Computed values

When tetragonal V<sub>2</sub>CrRh<sub>9</sub> (No. 123) is calculated with r2SCAN + SOC, the orbital moment per Cr atom (M ∥ c) is 0.003 μ_B and the Cr orbital moment for magnetization along the a axis is -0.007 μ_B. When tetragonal YMnCoGe<sub>2</sub> (No. 119) is calculated with r2SCAN + SOC, the orbital moment per Mn atom (M ∥ c) is 0.012 μ_B, the Mn orbital moment for magnetization along the a axis is 0.020 μ_B and the Co orbital moment for magnetization along the a axis is 0.050 μ_B. We ran r2SCAN + SOC on Sc2FeRh9 (P4/mmm) and found that its orbital moment per Fe atom (M ∥ c) is 0.054 μ_B and its Fe orbital moment for magnetization along the a axis is 0.050 μ_B. We ran r2SCAN + SOC on triclinic AlTi<sub>2</sub>VO<sub>6</sub> (No. 1) and found that its m<sub>orb</sub>(V) for M ∥ [0.40 1 0.24] is -0.023 μ_B and its m<sub>orb</sub>(V) for M ∥ [1 −0.73 0.08] is -0.023 μ_B. When rhombohedral CaFe<sub>2</sub>O(BO<sub>3</sub>)<sub>2</sub> (No. 155) is calculated with r2SCAN + SOC, the m<sub>orb</sub>(Fe) for M ∥ [0.08 0.16 1] is 0.012 μ_B and the Fe orbital moment for magnetization along the a axis is 0.016 μ_B. We ran r2SCAN + SOC on tetragonal CoNi<sub>2</sub>InN (No. 123) and found that its Co orbital moment for magnetization along the a axis is 0.036 μ_B. We ran r2SCAN + SOC on V2MoCr (Imm2) and found that its Cr orbital moment for magnetization along the a axis is -0.007 μ_B and its orbital moment per Cr atom (M ∥ c) is -0.006 μ_B. We ran r2SCAN + SOC on rhombohedral Mn<sub>2</sub>GaCr<sub>3</sub>Se<sub>8</sub> (No. 166) and found that its orbital moment per Mn atom (M ∥ c) is 0.013 μ_B, its orbital moment per Cr atom (M ∥ c) is -0.003 μ_B, its Mn orbital moment for magnetization along the a axis is 0.012 μ_B and its Cr orbital moment for magnetization along the a axis is -0.003 μ_B. We ran r2SCAN + SOC on Co4Al3Si (P4/mmm) and found that its orbital moment per Si atom (M ∥ c) is -0.003 μ_B and its Si orbital moment for magnetization along the a axis is -0.002 μ_B. When hexagonal VRu<sub>3</sub> (No. 194) is calculated with r2SCAN + SOC, the orbital moment per Ru atom (M ∥ c) is 0.009 μ_B and the Ru orbital moment for magnetization along the a axis is 0.005 μ_B. We ran r2SCAN + SOC on orthorhombic MnRhPd<sub>14</sub> (No. 38) and found that its orbital magnetic moment of manganese with spins along the b axis is 0.014 μ_B, its orbital magnetic moment of rhodium with spins along the b axis is 0.104 μ_B, its Mn orbital moment for magnetization along the a axis is 0.015 μ_B and its Rh orbital moment for magnetization along the a axis is 0.093 μ_B. We ran r2SCAN + SOC on CoPt2 (Immm) and found that its orbital magnetic moment of cobalt with spins along the b axis is 0.091 μ_B, its orbital magnetic moment of platinum with spins along the b axis is 0.072 μ_B, its orbital moment per Co atom (M ∥ c) is 0.055 μ_B and its orbital moment per Pt atom (M ∥ c) is 0.075 μ_B.